First-principles data

cotunnite-type calcium difluoride; r2SCAN; thermal pressure at 300 K (a) 5.7 MPa/K; thermal pressure at 300 K (b) 4.6 MPa/K; thermal pressure at 300 K (c) 4.0 MPa/K